DFT results

Q: What does r2SCAN+rVV10 give for the reaction O-Ni(iPr-amd)* + H2 → O-NiH* + HiPr-amd (co-reactant's ligand exchange; following O-H* + Ni(iPr-amd)2 → O-Ni(iPr-amd)* + HiPr-amd; the grafted Ni is bonded to one O and one OH of the surface; iPr-amd = N,N'-diisopropylacetamidinato) on α-cristobalite SiO2(101) with 4.9 single silanols per nm² (1.63 nm² cell) (remark: the reference surface isn't in its lowest form; the reference surface relaxed to a lower form; the saddle may be that of another motion; the surface has already gained unpaired spins)?
A: The zero-point correction to the activation barrier (from the adsorbed state) is 0.09 eV.

Task: estimate the HSE06+D3(BJ) result for an O vacancy near the a-Al2O3/monolayer-WSe2 interface (distance to interface 1 = 5.8 Å, in a-Al2O3, Al coordination number 4) (remark: one site in one model).
Answer: net spin moment (charge state +1) 1 μB, shortest distance across the vacancy, Al-Al (charge state +1) 2.96 Å and largest Hirshfeld spin of one atom, on Al (charge state +1) 0.24 μB

Q: What does TASK give for a near-interface oxygen vacancy in the a-Al2O3/ZnO(11-20) stack (distance to interface 1 = 2.1 Å, in a-Al2O3, Al coordination number 3) (remark: one site in one model; one charge is only metastable; not converged with the cell's size; a lower structure may be missing; the same calculation in HSE06 missed its lab check)?
A: The transition level above valence band of ZnO (+2/0) is 3.28 eV.

Q: What does r²SCAN give for Sc migration by the vacancy mechanism in ZrB2 in P6/mmm (on Zr's site, paired with a vacancy of Zr) (remark: this method missed its lab check; may not be converged with the cell's size)?
A: The activation energy of diffusion at a fixed vacancy concentration is 6.08 eV.

Q: What does r2SCAN with HSE06 band edges give for substitutional Mn on the Mg site (MnMg) in orthorhombic ordered Mg0.5Zn0.5O in No. 26 (ordered alloy) (remark: a charge may not be stable; this method missed its lab check)?
A: The highest stable charge is 3 e.

Task: estimate the r²SCAN result for substitutional Mo on the Nb site (MoNb) in tetragonal Nb4N3 in No. 139 (energetically preferred site among the inequivalent ones) (remark: not checked against measurements).
Answer: solution energy (against bulk Mo and bulk Nb) 1.18 eV

Q: What does HSE06 give for substitutional Co on the Al site (CoAl) in rhombohedral perovskite AlLaO3 (spin-polarized, total moment 1 μB at charge state +1 and 0 μB at charge state 0) (remark: such energies were too low in their lab check)?
A: The vertical emission energy if radiative (electron capture at charge +1) is 3.70 eV, the vertical photoionization energy (electron release from charge 0) is 5.29 eV, the vertical emission energy if radiative (hole capture at charge 0) is 0.17 eV and the vertical photoionization energy (hole release from charge +1) is 1.77 eV.

Task: estimate the optB86b-vdW on r2SCAN geometries result for Y diffusion via vacancies in cubic TiRu in No. 221 (Y substituting for Ru together with an Ru vacancy as the initial state, whose lowest-energy solute-vacancy complex places Y on an Ti site) (remark: not checked against measurements; a structure wasn't relaxed in its final electronic state; may not be converged with the cell's size; the host rearranges differently round the pair and the lone vacancy).
Answer: solute-vacancy binding energy (positive if they attract) 1.05 eV

Task: estimate the HSE06 on r2SCAN geometries result for a Ga atom (bonded to 4 O; 2.54 Å from the defect) at interstitial H (charge -1; as a hydroxyl; nearest metals Ga at 2.5 Å, Ga at 2.7 Å, Ga at 3.1 Å, Ga at 3.3 Å and Ga at 3.3 Å) in non-crystalline Ga-Zn oxide of metal composition Ga:Zn = 2:1 (remark: such values missed their lab check; a learned potential made the glass; metals trap two of the electrons; includes a lasting rearrangement of the glass).
Answer: quadrupole coupling C_Q of ⁷¹Ga 31.0 MHz

Task: estimate the RPBE result for diffusion of the pair of substitutional B and a vacancy on Si sites along the Σ3 (111)[1-10] symmetric tilt grain boundary in fluorite NiSi2 (remark: not checked against measurements).
Answer: segregation energy from the same defect in bulk NiSi2 (negative if bound) 0.45 eV

Task: estimate the r2SCAN molecular dynamics result for the Sb primary knock-on atom (PKA) in Sb2Te3 (tetradymite structure, primary knock-on atom coordinated by 6 Te, 140-atom simulation cell at 0 K with the r2SCAN+rVV10 lattice, recoil roughly parallel to one bond, toward the neighbour (about 3° off), 3° from the nearest bond direction, 54° from [0001], straight-line path passing 0.1 Å from the Te atom 3.0 Å ahead) (remark: not checked against measurements; from the kinematics of one head-on collision with a free atom).
Answer: minimum Xe ion energy to give the threshold recoil (for any lasting damage) 13.7 eV and minimum electron energy to give the threshold recoil (for any lasting damage) 508 keV

Task: estimate the RPBE//r2SCAN+rVV10 result for the reaction InMe3 → InMe2* + Me* (dissociative adsorption) on Al(111) surface, no adsorbates or surface termination groups (1.10 nm² supercell) (remark: r2SCAN+rVV10 missed its lab check on barriers).
Answer: activation barrier (from the adsorbed state) 0.12 eV, transition-state energy (relative to the separated reactants) 0.30 eV, reverse barrier 0.52 eV and overall barrier (largest rise from any state to a later one) 0.30 eV